{"formula": "monoclinic Ir3Ge2Te", "sg": "P21/c, #14", "xc": "Meep, on r2SCAN", "dense-line contrast of the mask [%]": 95.9, "mask's best-focus shift between two pitches [nm]": 5.6}
{"formula": "B20 CoGe", "sg": "P213", "xc": "Meep, on r2SCAN", "dense-line contrast of the mask [%]": 92.4, "mask's best-focus shift between two pitches [nm]": 7.2}
{"formula": "cubic NiP2", "sg": "Pa-3, #205", "xc": "Meep, on r2SCAN", "dense-line contrast of the mask [%]": 93.5, "mask's best-focus shift between two pitches [nm]": 10.7}
{"formula": "rhombohedral In3SnO6", "sg": "R-3, #148", "xc": "Meep, on r2SCAN", "dense-line contrast of the mask [%]": 99.9, "mask's best-focus shift between two pitches [nm]": 15.9}
{"formula": "hexagonal LiIr2SnSi2", "sg": "P63/mmc, #194", "xc": "Meep, on r2SCAN", "dense-line contrast of the mask [%]": 97.1, "mask's best-focus shift between two pitches [nm]": 5.2}
{"formula": "hexagonal TbZnSn", "sg": "P63/mmc, #194", "xc": "Meep, on r2SCAN", "dense-line contrast of the mask [%]": 92.2, "mask's best-focus shift between two pitches [nm]": 13.1}
{"formula": "tetragonal TaCuSi", "sg": "I4/mmm, #139", "xc": "Meep, on r2SCAN", "dense-line contrast of the mask [%]": 95.3, "mask's best-focus shift between two pitches [nm]": 5.6}
{"formula": "orthorhombic Pt3Ge2Te", "sg": "Pnma, #62", "xc": "Meep, on r2SCAN", "dense-line contrast of the mask [%]": 93.9, "mask's best-focus shift between two pitches [nm]": 7.9}
{"formula": "orthorhombic Ta2BN", "sg": "Cmcm, #63", "xc": "Meep, on r2SCAN", "dense-line contrast of the mask [%]": 97.9, "mask's best-focus shift between two pitches [nm]": 5.5}
{"formula": "rhombohedral ordered Ta0.5Nb0.5O", "sg": "R-3m, #166", "xc": "Meep, on r2SCAN", "dense-line contrast of the mask [%]": 96.7, "mask's best-focus shift between two pitches [nm]": 6.2}
{"formula": "monoclinic Sn5Se7", "sg": "C2/m, #12", "xc": "Meep, on r2SCAN", "dense-line contrast of the mask [%]": 93.1, "mask's best-focus shift between two pitches [nm]": 11.8}
{"formula": "cubic DyTm3Hg4", "sg": "Im-3m, #229", "xc": "Meep, on r2SCAN", "dense-line contrast of the mask [%]": 93.7, "mask's best-focus shift between two pitches [nm]": 9.9}
{"formula": "Hg2ZnIn6P7S2", "sg": "Imm2", "xc": "Meep, on r2SCAN+rVV10", "dense-line contrast of the mask [%]": 93.2, "mask's best-focus shift between two pitches [nm]": 8.2}
{"formula": "tetragonal Bi2Nb8O7", "sg": "I4/mmm, #139", "xc": "Meep, on r2SCAN", "dense-line contrast of the mask [%]": 95.2, "mask's best-focus shift between two pitches [nm]": 7.7}
{"formula": "orthorhombic W2FeB2", "sg": "Immm, #71", "xc": "Meep, on r2SCAN", "dense-line contrast of the mask [%]": 94.9, "mask's best-focus shift between two pitches [nm]": 5.5}
{"formula": "CuAu-I-type MnIr", "xc": "Meep, on r2SCAN", "dense-line contrast of the mask [%]": 92.8, "mask's best-focus shift between two pitches [nm]": 12.8}
{"formula": "cubic WCo6Ga", "sg": "Fm-3m, #225", "xc": "Meep, on r2SCAN", "dense-line contrast of the mask [%]": 93.8, "mask's best-focus shift between two pitches [nm]": 8.6}
{"formula": "cubic Ir6Ga2B", "sg": "Fm-3m, #225", "xc": "Meep, on r2SCAN+rVV10", "dense-line contrast of the mask [%]": 96.7, "mask's best-focus shift between two pitches [nm]": 5.3}
{"formula": "TiZn2Sn", "sg": "P4/mmm", "xc": "Meep, on r2SCAN", "dense-line contrast of the mask [%]": 91.4, "mask's best-focus shift between two pitches [nm]": 14.2}
{"formula": "hexagonal HfSnS2", "sg": "P63/mmc, #194", "xc": "Meep, on r2SCAN+rVV10", "dense-line contrast of the mask [%]": 97.1, "mask's best-focus shift between two pitches [nm]": 5.3}
{"formula": "tetragonal SrLaOs2Ir2Si4", "sg": "P4mm, #99", "xc": "Meep, on r2SCAN", "dense-line contrast of the mask [%]": 97.4, "mask's best-focus shift between two pitches [nm]": 5.7}
{"formula": "tetragonal Sc2Ir5InB2", "sg": "P4/mbm, #127", "xc": "Meep, on r2SCAN", "dense-line contrast of the mask [%]": 94.8, "mask's best-focus shift between two pitches [nm]": 7.0}
{"formula": "cubic TiIr2Zn", "sg": "Fm-3m, #225", "xc": "Meep, on r2SCAN", "dense-line contrast of the mask [%]": 92.1, "mask's best-focus shift between two pitches [nm]": 11.2}
{"formula": "Hf2Ir5InB2", "sg": "P4/mbm", "xc": "Meep, on r2SCAN", "dense-line contrast of the mask [%]": 94.9, "mask's best-focus shift between two pitches [nm]": 5.3}